crystal & space group & theory & remark & density of states within about 0.4 eV of the Fermi level [states/eV per atom] \\
\hline
MnPd7 & I4/mmm & mBEEF & doubtful & 1.076 \\